First-principles data

rev-vdW-DF2 gives BiAs₂InSe₂Te₄ (space group Pm) a ΔEf of -0.1 eV atom⁻¹.
PBEsol gives copper(I) dicyanamide (space group Pnma) (+2% biaxial strain in the (001) plane) a strain-induced change in total energy of 0.165 meV atom⁻¹ and a mean in-plane stress σ∥ (positive = tensile) of 0.360 GPa.
HSE06 gives ordered Si₀.₃₇₅Ge₀.₆₂₅ (space group R3m) (+1.5% biaxial strain in the (0001) plane) a calculated minimum direct band gap of 0.939 eV, a strain-induced change in total energy of 5.650 meV atom⁻¹ and a mean in-plane stress σ∥ (positive = tensile) of 2.875 GPa.
TM gives Al₃Co₂ (space group I4/mmm) a ΔEf of -0.5 eV atom⁻¹.